Simulation summary

AlSc [Pm-3m], Ni diffusing by the vacancy mechanism, on the Al sublattice, in a pair with one Al vacancy | optB86b-vdW on r2SCAN geometries (remark: the same calculation in r2SCAN missed its lab check; the whole cell distorts, so it may depend on the cell's size) | activation energy of diffusion at a fixed vacancy concentration 2.06 eV
SiH2I2/Si-terminated TaSi2(10-12) with an Cl precoverage of 9.2 nm⁻², 1.53 nm² of surface per periodic cell | r2SCAN+rVV10//rev-vdW-DF2 (remark: the same calculation in rev-vdW-DF2 missed its lab check on clean surfaces; the surface itself rearranges; the layer rearranges into a lower form than its reference; it may split as it lands; an adsorbed state may be short-lived; may include a further rebuilding of the surface; the layer is metastable; it binds differently on the clean surface) | change in adsorption energy from the clean surface (positive if weaker) 0.78 eV
N on O's site near the interface of amorphous HfO2 on amorphous InGaZn4O7, 1.9 Å into the amorphous InGaZn4O7 from interface 2, at a site bonded to 1 Ga + 1 In + 2 Zn | TASK (remark: one site in one model; includes a wider rearrangement of the stack; not converged with the cell's size; the same calculation in HSE06 missed its lab check) | effective correlation energy U (charge +2) -1.24 eV | effective correlation energy U (charge +1) -1.35 eV | effective correlation energy U (charge 0) 1.47 eV
the reaction Ni(iPr-amd)2(g) + 3/4 [AlH(CH3)2]2(g) → NiAl(s) + 1/2 Al(CH3)3(g) + 2 CH3CH(CH3)NC(CH3)NC(CH3)CH3(g) + H2(g) + 3/2 CH4(g), iPr-amd: N,N'-diisopropylacetamidinate | r2SCAN+rVV10//rev-vdW-DF2 (remark: this method missed its lab check, putting depositions too far uphill) | electronic reaction energy -0.82 eV | reaction free energy with each gas at 1 bar (200 °C) -3.44 eV | reaction free energy with each gas at 1 bar (300 °C) -3.93 eV | reaction free energy with each gas at 1 bar (400 °C) -4.41 eV
(-111)-oriented monoclinic ZrO2 after surface hydroxylation (4.5 × 10¹⁴ OH/cm² in bridging sites), C atom (bonded to 3 H and N; C-N 1.47 Å; one of 3 alike) of intact adsorbed Zr(NEtMe)4, 0.75 nm⁻² coverage | r2SCAN ΔSCF on r2SCAN+rVV10 geometries (remark: not checked against measurements; a bond of the surface opens) | core-level C 1s binding-energy shift (relative to C bonded to 3 H and N in gaseous Zr(NEtMe)4, a mean over 4 such atoms) -1.13 eV | initial-state part of the C 1s shift (relative to C bonded to 3 H and N in gaseous Zr(NEtMe)4, a mean over 4 such atoms) 0.11 eV | final-state (screening) part of the C 1s shift (relative to C bonded to 3 H and N in gaseous Zr(NEtMe)4, a mean over 4 such atoms) -1.24 eV
corundum (Al2O3), pair made of Cl substituting for O and C substituting for Al, charge +1, C1 symmetry, local vibrational mode: the highest of 3, mainly a stretch of O-C | DFT-r2SCAN (remark: its lab check passed, but had no case like this) | isotope shift of the harmonic wavenumber (¹³C in place of ¹²C at the defect's C) -30.5 cm-1 | isotope shift of the harmonic wavenumber (¹⁸O in place of ¹⁶O at an O 1.36 Å from the defect's C) -15.5 cm-1
diamond cubic Si [Fd-3m], Bi on Si's site next to interstitial N, net spin 0 μB at charge +2 and 1 μB at charge +1 | DD-r2SCAN | transition level above valence band (+2/+1) 0.08 eV | transition level below conduction band (+2/+1) 1.07 eV
cubic Sc2O3 [Ia-3], F on O's site next to N on O's site, charge -1, C1 symmetry, atom: the defect's F, with 4 Sc as neighbours | DFT-r2SCAN | single-atom (Einstein) wavenumber (stiffest axis, with all other atoms held) 407 cm-1 | single-atom (Einstein) wavenumber (middle axis, with all other atoms held) 290 cm-1 | single-atom (Einstein) wavenumber (softest axis, with all other atoms held) 211 cm-1
low-density a-InGaZnO4 model with ρ = 5.53 g·cm⁻³, O atom (neighbours Ga at 1.96 Å (which has 4 O), In at 2.21 Å (5 O), In at 2.21 Å (5 O), In at 2.23 Å (6 O)), defect-free, melt-quenched sample 8, broadened by 1 eV, energy scale aligned to the experimental peak of ZnO | LAK with a full core hole on r2SCAN geometries (remark: such values missed their lab check; a learned potential made the glass) | onset of the O K-edge absorption (where the cross-section reaches 0.25 Mb) 531.91 eV | centroid of the O K-edge absorption (over 528 to 548 eV) 538.38 eV | peak energy of the O K-edge absorption (1st of 4 peaks) 533.7 eV | peak energy of the O K-edge absorption (2nd of 4 peaks) 537.1 eV | peak energy of the O K-edge absorption (3rd of 4 peaks) 539.1 eV | peak energy of the O K-edge absorption (4th of 4 peaks) 546.5 eV
O3 adsorbed on bare rutile-phase GeO2(110), coverage 0.93 × 10¹⁴ cm⁻², molecular state | rev-vdW-DF2//r2SCAN+rVV10 (remark: depends on the slab's thickness) | adsorption energy (negative if bound) -0.67 eV
aqueous [Ce(H3SiO4)2(OH)(H2O)4], distorted capped trigonal prismatic, doublet, ligand bound by 2 O, protonated at O ×6; ligand, in any protonation state: silicate | B3LYP-D4/C-PCM with no outer waters | O-H bond length of the most positive H 0.970 Å | zero-point energy 525.8 kJ/mol | coordination number of Ce 7
added Si atom in a-Ru50Zr50, starting positions at the largest voids, after relaxation, mean over sites | DFT-r2SCAN (remark: this method missed its lab check; a learned potential made the glass; some hops don't start from their lowest state; single hops understate the barrier to diffusion) | barrier of the easiest single hop 1.16 eV
Ru(0001) with 1 ML of H in fcc sites, C atom (in C12H31MoN4, which has no bond to the surface; bonded to 3 H and C; one of 6 alike) of reacted Mo(NtBu)2(NMe2)2 (turned into C12H31MoN4 (with H from the slab, with no bond to the surface)), 0.63 nm⁻² coverage | r2SCAN ΔSCF on r2SCAN+rVV10 geometries (remark: its lab check passed, but had no case like this; other products may be lower; the hole is probably overscreened in this small cell; a charge-transfer final state, so the main line may lie higher) | core-level C 1s binding energy (from the Fermi level, calibrated to one measured line) 285.92 eV
wurtzite AlN [P63mc], Er on Al's site, neutral | PBEsol (partly with r2SCAN force constants) + T-matrix (remark: not checked against measurements) | lowest resonant phonon-scattering frequency (sharp or broad, from the scattering phase shifts) 2.8 THz
amorphous InGaO_x (In/Ga = 3/1), In atom (bonded to 6 O at 2.10 to 2.39 Å), sample 7, generated by quenching, no defect introduced | LAK on r2SCAN geometries (remark: such values missed their lab check, which had only other elements; a learned potential made the glass) | quadrupole coupling C_Q of ¹¹⁵In -156 MHz
ZnSe, Ir substituting for Zn | DFT-HSE06 | emission width at 300 K (electron capture at charge +1) 0.30 eV
single oxygen vacancy with an added SH unit near the amorphous Al2O3/amorphous InGaZnO4 heterointerface, 0.2 Å deep in a-InGaZnO4, measured from interface 1 | DFT-HSE06 (remark: one site in one model; a lower structure may be missing; the passivant doesn't stay bonded at the defect; an unsure charge correction; not checked against measurements) | passivation reaction energy (negative if exothermic) exchanging atoms with orthorhombic S8 and H2 molecules (Fermi level at mid-gap of amorphous InGaZnO4) -2.16 eV | passivation reaction energy (negative if exothermic) from H2S, releasing 1/2 H2 (Fermi level at mid-gap of amorphous InGaZnO4) -1.73 eV
ordered In0.25Al0.75P [P-43m], B substituting for In, ordered compound, μ_i set to the pure elements | r2SCAN with HSE06 band edges (remark: not checked against measurements) | formation energy with Fermi level in mid gap 1.30 eV | most stable charge with Fermi level in mid gap 0.00 e
amorphous 1:4:1 indium-gallium-zinc oxide, Ga atom (with a share of the trapped electrons; neighbours O at 1.93, 1.97, 2.05 and 2.09 Å; nearest metal Ga at 2.54 Å; 1.73 Å from the defect) at an O vacancy (charge 0; the missing O was bonded to 2 Ga; nearest metals Ga at 1.7 Å, Ga at 1.7 Å, Zn at 2.7 Å, Ga at 2.9 Å and Zn at 3.1 Å) | LAK ΔSCF on r2SCAN geometries (remark: not checked against measurements; a learned potential made the glass) | core-level Ga 2p binding-energy shift (relative to its element's mean in the defect-free film) -0.40 eV
amorphous InGaO_x (In/Ga = 1/2), O atom (bonded to 1 In and 2 Ga at 1.83 to 2.12 Å), sample 6, generated by quenching, no defect introduced | LAK on r2SCAN geometries (remark: such values missed their lab check; a learned potential made the glass) | quadrupole coupling C_Q of ¹⁷O 4.33 MHz
4H-SiC, Ir interstitial defect, 4H polytype, charge state +1 | DFT-r2SCAN | Bader charge of C (mean over 2 atoms 3.0 Å from the defect's centre) -2.70 e | Bader charge of C (mean over 2 atoms 3.2 Å from the defect's centre) -2.74 e | Bader charge of C (one atom 3.3 Å from the defect's centre) -2.73 e | Bader charge of Si (one atom 3.3 Å from the defect's centre) 2.73 e
hydrogen loss from adsorbed CH2CH (CH2CH* → C2H2* + H*) on the Si/Ti-terminated C54-TiSi2(131) slab with bulk axes a < b < c | RPBE//rev-vdW-DF2 (remark: not checked against measurements) | reaction energy (each species adsorbed separately) 0.15 eV
interstitial oxygen near the interface between amorphous HfO2 and the underlying amorphous InGaZnO4, 1.1 Å into the amorphous InGaZnO4 from interface 1, bonded to 1 Hf + 1 O + 1 Zn at charge +2, bonded to 2 In + 1 Zn at charge -2, Fermi level at the VBM of amorphous InGaZnO4, against O2 molecules | DFT-HSE06 (remark: one site in one model; the defect moves or rebonds away from this site; not checked against measurements) | formation energy (charge 0) 0.83 eV
amorphous InZnO_x (In/Zn = 1/1), O atom (bonded to 2 In and 2 Zn; 3.08 Å from the defect) at an O vacancy (charge +2; the missing O was bonded to 3 In and 1 Zn; nearest metals In at 2.0 Å, Zn at 2.2 Å, In at 2.4 Å, In at 2.5 Å and In at 3.5 Å) | HSE06 on r2SCAN geometries (remark: such values missed their lab check; a learned potential made the glass) | quadrupole coupling C_Q of ¹⁷O 3.68 MHz
HfZrO4 [Cmmm], K on Zr's site | DFT-r2SCAN (remark: this charge state isn't settled) | Bader charge of the K atom (defect charge +1) 0.82 e | Bader charge of the K atom (defect charge -3) 0.80 e
a 6-atom Mn cluster on a free monolayer of MoS2, with one top S in 16 missing, lowest form found, unreacted with the surface | rev-vdW-DF2 (remark: the same calculation in r2SCAN+rVV10 missed its lab check; each separated part has a vacancy of its own) | binding energy per atom against isolated adatoms (positive if bound) -0.87 eV | energy to split into adsorbed clusters of 4 and 2 atoms -0.26 eV
Sn on In's site near the interface of amorphous HfO2 on amorphous In3GaZn2O8, 2.4 Å into the amorphous In3GaZn2O8 from interface 2, at a site bonded to 6 O | DFT-HSE06 (remark: one site in one model; shallow levels aren't counted) | stable charge across the gap of amorphous In3GaZn2O8 1 e
Al3Ta [I4/mmm], D0_22, uniaxial-stress compression along [110], lateral stresses relaxed to zero | DFT-r2SCAN (remark: not checked against measurements; approximate; only a few wavevectors were tested) | true stress at the first instability (by a soft phonon) 74.5 GPa | engineering compressive strain at the first instability 12.9 %
F⁻-induced Si–O bond scission in the SiO2 model cluster SiF3-OSiH3 in water, 1 extra explicit H2O, 1 M etchant, associative mechanism | ωB97M-V/C-PCM//B3LYP-D4 (remark: this method missed its lab check; with so few waters the separated reactants lie too high, so the etchant seems too reactive) | Gibbs energy of the fourth transition state relative to the separated reactants (Si-O breaks, 25 °C) -34.6 kJ/mol | Gibbs energy of the product complex relative to the separated reactants (25 °C) -67.3 kJ/mol
Ir(C2H4)Cp adsorbed on Ir(100) | rev-vdW-DF2 (remark: an adsorbate's ring lies on the surface, and has nearly left its metal) | shortest bond from adsorbate Ir to surface Ir 2.55 Å | shortest bond from adsorbate C to surface Ir 2.12 Å | longest Ir-C bond length within the adsorbate 2.17 Å | longest C-C bond length within the adsorbate 1.51 Å
dissociation of adsorbed MoOCl4 into adsorbed MoOCl3 and Cl on B-precovered Mo(321) (16.2 B atoms per nm²), 1.11 nm² of surface per periodic cell | optB88-vdW//rev-vdW-DF2 (remark: the same calculation in rev-vdW-DF2 missed its lab check on clean surfaces' barriers; it may split as it lands; the search may have missed a lower arrangement of the layer) | activation barrier from the adsorbed reactant 0.00 eV
otherwise chlorine-terminated Si(001) 2x1 surface with rebonded SB-type steps, reaction H* + H* → H2(g) (recombinative desorption) at two neighbouring rebonded atoms at a step's foot (Si-H and Ge-H), cell cross-section 4.73 nm² parallel to the surface | r2SCAN+rVV10 | H-H distance at the transition state (a bond that the reaction forms) 0.79 Å | Si-H distance at the transition state (a bond that the reaction breaks) 2.34 Å | Ge-H distance at the transition state (a bond that the reaction breaks) 2.37 Å | lower bound on the transition state's imaginary frequency 211 cm-1